DFT results

[PBE0-D3(BJ)//ωB97X-D3(BJ)] electron-impact ion-pair formation from gas-phase GeH3(NiPr2) yielding GeH3⁻ and rearranged NiPr2⁺ (remark: not checked against measurements): thermochemical threshold at 0 K = 6.38 eV
[PBE0-D3(BJ)//ωB97X-D3(BJ)] the gas-phase dissociative ionization e⁻ + iPr → C3H6⁺ + H + 2 e⁻, parent molecule: isopropyl radical (remark: not checked against measurements): thermochemical threshold at 0 K = 11.04 eV
[PBE0-D3(BJ)//ωB97X-D3(BJ)] gas-phase dissociative electron attachment e⁻ + Hf(NHMe)(OMe)3 → Hf(NHMe)(OMe)2⁻ + OCH3 (remark: not checked against measurements): thermochemical threshold at 0 K = 4.69 eV
[ωB97M-V//ωB97X-D3(BJ)] the gas-phase dissociative ionization e⁻ + RuOI2 → RuOI + I⁺ + 2 e⁻ (remark: not checked against measurements; includes a large, rough spin-orbit shift; a ground state's spin is unsure): thermochemical threshold at 0 K = 12.57 eV
[PBE0-D3(BJ)//ωB97X-D3(BJ)] the gas-phase dissociative ionization e⁻ + Co(OMe) → Co + OCH3⁺ (rearranged) + 2 e⁻ (remark: not checked against measurements; a ground state's spin is unsure): thermochemical threshold at 0 K = 10.15 eV
[B2GP-PLYP-D3(BJ)//ωB97X-D3(BJ)] gas-phase dissociative electron attachment e⁻ + SiH3(NHMe) → SiH3⁻ + NHMe (remark: not checked against measurements): thermochemical threshold at 0 K = 2.80 eV
[PBE0-D3(BJ)//ωB97X-D3(BJ)] ion-pair production in the gas phase (e + AsCl2(NCO) → AsCl2⁺ + NCO⁻ + e) (remark: not checked against measurements): thermochemical threshold at 0 K = 8.47 eV
[CCSD(T)//ωB97X-D3(BJ)] ionizing electron collision that splits a free HF molecule to give H + F⁺ + 2e (remark: not checked against measurements): thermochemical threshold at 0 K = 23.13 eV
[r2SCAN-D4//ωB97X-D3(BJ)] electron-impact dissociative attachment of C2F3Br gas forming CF2CBr and F⁻, parent molecule: bromotrifluoroethylene (remark: not checked against measurements): thermochemical threshold at 0 K = 1.58 eV
[B2GP-PLYP-D3(BJ)//ωB97X-D3(BJ)] gas-phase ion-pair formation e⁻ + BMe(OMe)2 → BMe(OMe)⁺ + OCH3⁻ + e⁻ (remark: not checked against measurements): thermochemical threshold at 0 K = 9.84 eV
[PBE0-D3(BJ)//ωB97X-D3(BJ)] gas-phase DEA channel GeF3(NH2) + e⁻ → GeF3⁻ + NH2 (remark: not checked against measurements): thermochemical threshold at 0 K = 0.07 eV
[r2SCAN-D4//ωB97X-D3(BJ)] gas-phase dissociative ionization e⁻ + GeMeBr → GeBr + CH3⁺ + 2 e⁻ (remark: not checked against measurements): thermochemical threshold at 0 K = 12.63 eV